{"formula": "La4Ti5Te3O24", "sg": "P1, triclinic", "xc": "r2SCAN", "electrons per atom (filled shells, La 5d)": 1.0, "band centre from the valence band top (filled shells, La 5d) [eV]": -3.76, "electrons per atom (filled shells, La 4f)": 0.2, "band centre from the valence band top (filled shells, La 4f) [eV]": -2.77, "electrons per atom (filled shells, Ti 3d)": 2.0, "band centre from the valence band top (filled shells, Ti 3d) [eV]": -3.84}
{"formula": "C8H5Mn2NO8", "sg": "P-1, triclinic", "xc": "r2SCAN+rVV10", "electrons per atom (filled shells, C 2p)": 2.0, "band centre from the valence band top (filled shells, C 2p) [eV]": -7.09, "electrons per atom (filled shells, O 2p)": 4.8, "band centre from the valence band top (filled shells, O 2p) [eV]": -5.56}
{"formula": "Li3PaGe2Se6", "sg": "C2/m, monoclinic", "xc": "r2SCAN", "electrons per atom (filled shells, Se 4p)": 4.6, "band centre from the valence band top (filled shells, Se 4p) [eV]": -2.45}
{"formula": "Sc2TaIr5B2", "sg": "P4/mbm, tetragonal", "xc": "r2SCAN", "electrons per atom (filled shells, B 2p)": 2.6, "band centre from the Fermi level (filled shells, B 2p) [eV]": -5.35}